First-principles data

PBE0-D3(BJ)//ωB97X-D3(BJ) run on gaseous TaI5, name: tantalum pentaiodide (remark: not checked against measurements; includes a large, rough spin-orbit shift) finished: ionisation energy (vertical) = 8.38 eV
r2SCAN+rVV10//rev-vdW-DF2 run on SiH3N(CH3)2* decomposition to N(CH3)2* + SiH3* on an Ni-terminated δ-Ni2Si(100) slab with axes labelled so that b < a < c (remark: not checked against measurements) finished: surface reaction energy ΔE, each adsorbate in its own cell = -0.41 eV
HSE06 on r2SCAN+rVV10 geometries run on free-standing (0001) film of 8 cation layers cut from layered hexagonal (P63/mmc) AlN, indices defined for lattice constants 3.3, 3.3, 4.1 Å, nothing adsorbed (remark: this method missed its lab check; the k-mesh can miss a band edge) finished: ionisation potential from the bulk valence band maximum averaged over the two faces = 5.46 eV
harmonic transition-state theory on rev-vdW-DF2 run on reaction Ti(CH3)(Cp)* → Ti(Cp)* + CH3* on Al-terminated Al3Ti(110) (remark: this method missed its lab check on barriers) finished: log10 of the forward rate constant in s⁻¹ at 200 °C = 9.5, log10 of the forward rate constant in s⁻¹ at 300 °C = 10.1, log10 of the forward rate constant in s⁻¹ at 400 °C = 10.5, log10 k_b (s⁻¹ per site, unit coverages) at 300 °C = 7.6
DLPNO-CCSD(T)/CBS//B3LYP-D4 plus ωB97M-V/SMD solvation with no outer waters and a literature proton hydration energy run on the aqueous equilibrium C5H10NO4⁺ ⇌ C5H9NO4 + H⁺, ligand, in any protonation state: L-glutamate (remark: the same calculation in ωB97M-V/SMD missed its lab check; the method's mean absolute error on like measurements is 3.2 log units) finished: acid ionization constant (pK_a) at 25 °C = 2.5
CCSD(T)//ωB97X-D3(BJ) run on WCl4⁺ + O + 2e⁻ channel in electron ionization of gaseous WOCl4 (remark: not checked against measurements; some of this molecule's thresholds have a large triples correction) finished: E_th (thermochemical, 0 K) = 14.32 eV
transition-state theory on rev-vdW-DF2//r2SCAN+rVV10 run on clean Mo(110), reaction Ru(tmm)(CO)3 → C7H5O3Ru* + H* (by C-H scission; Ru(tmm)(CO)3 = tricarbonyl(trimethylenemethane)ruthenium) at a full inhibitor layer of ethanol (bound by EtOH → C2H5O* + ½ H2; 5.9 per nm²), 10 Pa gas pressure, 1.54 nm² cell (remark: not checked against measurements; an unconfirmed saddle; assumes that the H is carried off; the inhibitors move aside, over an unknown barrier; with estimated vibrations) finished: log10 of the net rate per site in s⁻¹ at 150 °C, ignoring competing reactions = -5.5, log10 of the net rate per site in s⁻¹ at 250 °C, ignoring competing reactions = -5.0, log10 of the net rate per site in s⁻¹ at 350 °C, ignoring competing reactions = -4.7
r2SCAN+rVV10 run on polar orthorhombic (Pca21) Hf0.5Zr0.5O2 with N on 3.12% of the anion sites and compensating vacancies on 1.56% of the O sites, (001) film at +2% biaxial strain, one quasi-random Hf16Zr16O61N2 cell, single domain, axis 1 the long one and 3 along the polarization as counted from fluorite (remark: not checked against measurements) finished: e33 = -1.77 C/m², e31 = -2.55 C/m², e32 = -1.73 C/m², e15 = -0.47 C/m², e24 = 0.50 C/m²
B2GP-PLYP-D3(BJ)//ωB97X-D3(BJ) run on gas-phase dissociation Zr(NMe2)(OH)3 → Zr(NMe2)(OH)2 + OH (remark: not checked against measurements) finished: bond dissociation energy (BDE) at 0 K = 5.35 eV
r2SCAN+rVV10 run on α-cristobalite SiO2(101) (4.9 single silanols nm⁻²) following replacement of 0.6 OH nm⁻² by F, periodic surface cell, 1.63 nm² in area finished: initial mean Bader charge of surface Si later bonded to 1 added F = 3.35 e, mean Bader charge of surface Si bonded to 1 added F, after modification = 3.37 e, ⟨d(Si–O)⟩ of the intact back bonds before modification for surface Si bonded to 1 of the added F atoms = 1.617 Å, mean bond distance from surface Si carrying 1 added F to its back-bonded O neighbors, intact bonds, after modification = 1.607 Å
CCSD(T)//ωB97X-D3(BJ) run on gaseous MoEtCl, name: chloro(ethyl)molybdenum (remark: not checked against measurements) finished: ionisation energy (vertical) = 7.93 eV, adiabatic IP = 7.74 eV, AEA (anion rearranges) = 1.13 eV, E(neutral) − E(anion) at the rearranged anion geometry = 2.51 eV
rev-vdW-DF2 run on surface-bound CN on the Si-terminated (112) plane of tetragonal-phase MoSi2, slab area 1.24 × 10⁻¹⁴ cm² per cell (remark: not checked against measurements; the surface itself rearranges) finished: ΔE_f per adsorbate at θ = 8.1 nm⁻² (ref. CH4(g), NH3(g), H2(g)) = 2.72 eV, ΔE_f per adsorbate at θ = 9.7 nm⁻² (ref. CH4(g), NH3(g), H2(g)) = 2.77 eV
scalar-relativistic MP2 run on an isolated pair of neutral Si and Ta atoms, lowest electronic state found, head-on collision, by centre-of-mass energy (remark: not checked against measurements; lacks spin-orbit coupling, which matters here) finished: distance of closest approach at 10 eV = 1.522 Å, distance of closest approach at 30 eV = 1.298 Å, distance of closest approach at 100 eV = 1.035 Å
r2SCAN on HSE06 geometries run on beta-silicon nitride, C(i) defect, charge -1, spin 1/2, about Cs symmetry, nucleus: Si with 5 N at 1.76 to 1.94 Å, 1.9 Å from the atom with the most spin (remark: the isotropic part lacks core polarization) finished: isotropic part of the ²⁹Si hyperfine tensor = 24.3 MHz, ²⁹Si anisotropic HFCC A_aniso (A∥ = A_iso + 2A_aniso) = 0.42 MHz
CCSD(T)//ωB97X-D3(BJ) run on CI⁺ + N + 2e⁻ channel in electron ionization of gaseous ICN, parent molecule: cyanogen iodide finished: E_th (thermochemical, 0 K) = 16.54 eV
PBEsol ΔSCF on r2SCAN geometries run on m-hafnia, C(O)–N(O), charge +3, on the O site with 3 Hf at 2.04 to 2.14 Å, atom: N with 1 C at 1.18 Å and 3 Hf at 2.33 to 2.77 Å, part of the defect (remark: such values missed their lab check) finished: N 1s binding energy minus that of nitrogen substituting for oxygen in charge state -1 = 4.54 eV